Computed values

1. unsupported (-111) nanosheet comprising 5 cationic layers of m-HfO2 (P21/c), with 1 × (O added as a peroxide) on each face per 44 Å² cell: r2SCAN+rVV10 (remark: not checked against measurements; the k-mesh can miss a band edge) average ionization potential of the two surfaces 7.26 eV, χ (mean of both faces) 3.19 eV, theoretical band-gap energy (counting any surface states) 4.07 eV
2. HfBr4 on an amorphous SiO2 surface with an Si-CH3 density of 4.1 nm⁻², coverage 0.69 per nm², intact: ωB97M-V//r2SCAN+rVV10 (remark: not checked against measurements; one small patch, and a learned potential made the glass) adsorption energy, negative when adsorption is favourable -1.07 eV
3. perovskite SrTiO3 with 1 Mg for Ti and 2 Nb for Ti in 8 formula units, lowest arrangement found, stress-free, space group P1, pseudocubic axes a ≤ b ≤ c: PBEsol on r2SCAN+rVV10 geometries (remark: not checked against measurements; its symmetry isn't settled) average a-axis dynamical effective charge of strontium 2.53 e, mean Born effective charge Z*_bb of Sr 2.53 e, Born effective charge along c averaged over all Sr ions 2.61 e, average a-axis dynamical effective charge of magnesium 2.69 e, mean Born effective charge Z*_bb of Mg 2.69 e, Born effective charge along c averaged over all Mg ions 2.72 e
4. magnesium oxide MgO, hydrogen interstitial defect next to boron substituting for magnesium (H_i–B_Mg), in its lowest form at each charge: DFT-r2SCAN (remark: not checked against measurements) lowest principal value of the elastic dipole tensor for q = +2, E_F = E_VBM (positive = expansive) 2.0 eV, middle eigenvalue of the elastic dipole tensor, charge state +2, E_F at the valence band maximum (positive for lattice expansion) 6.0 eV, maximum eigenvalue of the elastic dipole tensor P_ij for q = +2 and E_F = E_VBM (positive = expansive) 14.1 eV
5. a 6-atom Al cluster on bare Ge(100), with buckled dimers (p(2×2)), unreacted with the surface: HSE06+D3(BJ)//r2SCAN+rVV10 (remark: the same calculation in r2SCAN+rVV10 missed its lab check; may include a change of the surface itself; an atom lies within the surface; a larger cell may hold a lower, longer shape; the flat form isn't level) energy of the heaped or upright form less the flat-lying form 0.43 eV
6. bare Pt(111), reaction MoCl5 → MoCl4* + Cl* at a full inhibitor layer of bis(dimethylamino)dimethylsilane (bound by SiMe2(NMe2)2 → SiC6H17N2* + ½ H2; 1.2 per nm²), 1.67 nm² cell, gas at 10 Pa: transition-state theory on rev-vdW-DF2//r2SCAN+rVV10 (remark: not checked against measurements; its electronic state is in doubt; the product can fall back, so it assumes a further step that takes 1 s; with estimated vibrations) log₁₀ of the net reaction rate per surface site (s⁻¹) at 250 °C, side reactions ignored -0.2, log₁₀ of the net reaction rate per surface site (s⁻¹) at 400 °C, side reactions ignored 0.0, log₁₀ of the net reaction rate per surface site (s⁻¹) at 550 °C, side reactions ignored 0.1
7. stack of α-In2Se3-type In2S3 (fourfold side up), α-In2Se3-type In2S3 (fourfold side up) and α-In2Se3-type In2S3 (fourfold side down) (bottom to top) in AcBbA BaCcB CaAbC stacking, sites lettered from the bottom, anions in capitals: r2SCAN+rVV10 (remark: not checked against measurements) unit-cell parameter frozen at the single-layer value 3.868 Å, magnitude of the electrostatic potential step across a lone α-In2Se3-type In2S3 layer on this lattice 1.64 V
8. Cu (Fm-3m), substitutional nickel dopant (NiCu), 108-site supercell: DFT-r2SCAN Bader charge on Ni -0.06 e, closest Ni-Cu contact 2.52 Å, distance of the nickel atom from its nominal lattice position 0.00 Å, CN(Ni) 12, defect relaxation volume -1.1 Å^3, one-third of the trace of the elastic dipole tensor -1.1 eV
9. an isolated pair of neutral Ir and Tl atoms, lowest electronic state found, classical scattering by the repulsive part of the potential, by centre-of-mass energy: scalar-relativistic PBE0 (remark: not checked against measurements) diffusion cross section at 100 eV 5.94 Å², diffusion cross section at 300 eV 3.96 Å², diffusion cross section at 1000 eV 2.34 Å², diffusion cross section at 3000 eV 1.36 Å²
10. low-density amorphous InGaZnO4 (5.24 g/cm³), O atom (bonded to 2 Ga and 1 Zn; 3.78 Å from the defect) at interstitial H (charge -1; as a hydroxyl; nearest metals Ga at 2.5 Å, In at 2.6 Å, In at 2.9 Å, Ga at 2.9 Å and In at 3.0 Å): LAK on r2SCAN geometries (remark: such values missed their lab check; a learned potential made the glass; metals trap two of the electrons, and in HSE06 such forms are almost never as stable as charge +1; includes a lasting rearrangement of the glass) NQCC C_Q for ¹⁷O 4.95 MHz
11. oxidative addition reaction Ni(CO)3 + CH3OH → NiH(CH3O)(CO)3 in the gas phase: PBE0-D3(BJ)//ωB97X-D3(BJ) (remark: the same calculation in ωB97M-V missed its lab check on activation energies; a far lower saddle may exist) ΔH‡(298 K) relative to separated reactants on the singlet surface 176.4 kJ/mol
12. zinc-blende AlAs (F-43m), vanadium (V, which isn't a vacancy) on Al's site: r2SCAN with HSE06 band edges (remark: less sure for a partly filled d or f shell; this method missed its lab check) charge-state transition level (+/0) referenced to the VBM 0.14 eV, donor ionization energy (+/0) 1.95 eV, acceptor ionization energy (0/-) 1.84 eV, charge-state transition level (0/-) under the CBM 0.25 eV